DFT results

According to r2SCAN, SrNiSi3 (I4mm) has a degree of elongation of the equilibrium particle shape of 1.17, a flatness of the Wulff construction of 1, a dominant facet family's share of the equilibrium crystal shape (ECS) area of 38 %, an average surface energy γ_avg of the Wulff particle of 1.01 J m-2, an energy of formation for a particle 5 nanometres in size of -0.312 eV/atom and a sphericity of the equilibrium crystal shape of 0.95.